First-principles data

When tetragonal lanthanum copper nickel phosphide (LaCuNiP2) in #119 is calculated with WC, the electronic DOS in a window of about ±0.2 eV centered on the Fermi energy is 0.472 states/eV per atom.